First-principles data

K2HF (P4/mmm) by PBEsol+D3 -> hole effective mass m_h* harmonically averaged over directions 1.134 mₑ, enthalpy of mixing ΔH_mix from the Fm-3m end members KF and KH 7.459 meV atom⁻¹
rock-salt SrS (Fm-3m), +1.2% uniaxial strain along [111] by LDA -> hole effective mass m_h* harmonically averaged over directions 0.479 mₑ, strain-induced change in total energy 0.822 meV atom⁻¹, axial stress under uniaxial loading (tensile positive) 0.859 GPa